Computed values

At the PBEsol ΔSCF on r2SCAN+rVV10 geometries level, a surface Hf atom (bonded to 4 F and 4 O; 2.2 Å below the adsorbate-free surface's top heavy atom) beside intact adsorbed SiHMe3 on fluorinated monoclinic HfO2(-111) surface (18.3 F/nm²) (surface coverage 0.76 nm⁻²) (remark: its lab check passed, but had no case like this; the surface is metastable, as it has a lower form; its calibration, in a metal, may not carry over; a bond of the surface opens; less sure for a transition metal in a compound) shows a Hf 4f7/2 BE (vs. E_vac of the adsorbate-free surface, one-point calibration to experiment) of 24.23 eV.